DFT results

Calculations on Fr5AmO6 (C2/m) with DFT (r2SCAN) yield a total magnetic moment per atom of 0.2 μ_B/atom. Calculations on HfMn₃Nb₂ (No. 123) with DFT (r2SCAN) yield a total magnetic moment per atom of 0.1 μ_B/atom. Calculations on AgCs₂Np₃S₈ (No. 1) with r2SCAN+rVV10 yield a total magnetic moment per atom of 0.6 μ_B/atom. Calculations on AgCl₅Fe (No. 15) with r2SCAN+U+rVV10 yield a total magnetic moment per atom of 0.0 μ_B/atom.